First-principles data

LAK on r2SCAN geometries gives an O atom (bonded to 2 In and 2 Zn at 2.04 to 2.19 Å) in underdense amorphous InGaZnO4 of density 5.53 g/cm³ (defect-free, quenched sample 3) (remark: such values missed their lab check; a learned potential made the glass) a ¹⁷O NMR quadrupolar coupling parameter C_Q of 2.85 MHz.